DFT results

Within DFT (r2SCAN), BaSnO3 [Pm-3m] (cubic perovskite structure, in tension along [111], other stresses relaxed) (remark: past the first instability in r2SCAN; on a coarse k-mesh that may miss the band edges) is found to have an energy gap E_g at the strain of maximum r2SCAN stress of 0.00 eV. Within DFT (r2SCAN), cubic BAs [F-43m, No. 216] (triaxial tension, σ_1 = σ_2 = σ_3) (remark: on a k-mesh that may miss the band edges) is found to have a calculated energy gap E_g at mean linear strain ε = 10% of 1.39 eV, a calculated energy gap E_g at mean linear strain ε = 12% of 1.04 eV, a calculated energy gap E_g at mean linear strain ε = 14% of 0.54 eV, a calculated energy gap E_g at mean linear strain ε = 16% of 0.00 eV, a calculated energy gap E_g at mean linear strain ε = 18% of 0.00 eV and a calculated energy gap E_g at mean linear strain ε = 20% of 0.00 eV. Within HSE06 on r2SCAN geometries, trigonal SiO2 [P3121, No. 152] (trigonal α-quartz lattice, (01-11)[-12-1-3] shear loading, other strains unconstrained) (remark: the indices depend on the axes' setting, which may be turned 180° about c from the usual one; on a coarse k-mesh that may miss the band edges) is found to have a band gap (at r2SCAN's first peak of stress) of 6.10 eV. hexagonal cadmium selenide CdSe [P63mc, No. 186] (wurtzite, uniaxial tension along [10-10], all other stress components relaxed) was studied in DFT (r2SCAN) (remark: on a k-mesh that may miss the band edges), where its calculated band gap at 12.5% tensile strain equals 0.66 eV, its calculated band gap at 15% tensile strain equals 0.58 eV, its calculated band gap at 17.5% tensile strain equals 0.52 eV, its calculated band gap at 19.3% tensile strain equals 0.52 eV, its calculated band gap at 20% tensile strain equals 0.53 eV and its calculated band gap at 20.6% tensile strain equals 0.55 eV. Within DFT (r2SCAN), hexagonal indium nitride InN [P63mc, No. 186] (wurtzite, uniaxial tension along [2-1-10], all other stress components relaxed) (remark: on a k-mesh that may miss the band edges) is found to have a calculated band gap at 12.5% tensile strain of 0.00 eV, a calculated band gap at 15% tensile strain of 0.00 eV, a calculated band gap at 17.5% tensile strain of 0.00 eV, a calculated band gap at 18.7% tensile strain of 0.00 eV and a calculated band gap at 20% tensile strain of 0.00 eV. cubic aluminum antimonide AlSb [F-43m, No. 216] (under (111)[11-2] shear, all other stress components relaxed) was studied in HSE06 on r2SCAN geometries (remark: on a coarse k-mesh that may miss the band edges), where its energy gap E_g at the strain of maximum r2SCAN stress equals 0.00 eV. cubic aluminum arsenide AlAs [F-43m, No. 216] (under equibiaxial tensile strain in the (111) plane, relaxed along the normal) was studied in HSE06 on r2SCAN geometries (remark: on a coarse k-mesh that may miss the band edges), where its energy gap E_g at the strain of maximum r2SCAN stress equals 0.54 eV. An ordered alloy with zinc at a site fraction x = 1/16 on the germanium sublattice of Ge [Fd-3m, No. 227] (neutral Ge15Zn supercell, space group F-43m, uniaxial tension along [111], all other stress components relaxed) was studied in HSE06 on r2SCAN geometries (remark: on a coarse k-mesh that may miss the band edges), where its energy gap E_g at the strain where the r2SCAN stress is largest (top of the filled states to bottom of the empty states, vanishing if the solute adds free electrons or holes) equals 0.00 eV. Within DFT (r2SCAN), orthorhombic Si2N2O [Cmc21, No. 36] (sinoite structure (c < b < a), shear system (001)[110], all other stresses zero) (remark: on a k-mesh that may miss the band edges) is found to have a calculated band-gap energy under 0% shear deformation of 5.64 eV, a calculated band-gap energy under 1.4% shear deformation of 5.64 eV, a calculated band-gap energy under 3.5% shear deformation of 5.62 eV, a calculated band-gap energy under 7% shear deformation of 5.56 eV, a calculated band-gap energy under 10.5% shear deformation of 5.47 eV and a calculated band-gap energy under 14% shear deformation of 5.33 eV. cubic yttrium oxide Y2O3 [Ia-3, No. 206] (bixbyite (Ia-3), pulled along [100], other stress components allowed to relax) was studied in HSE06 on r2SCAN geometries (remark: past the first instability in r2SCAN; on a coarse k-mesh that may miss the band edges), where its energy gap E_g at the strain of maximum r2SCAN stress equals 3.80 eV.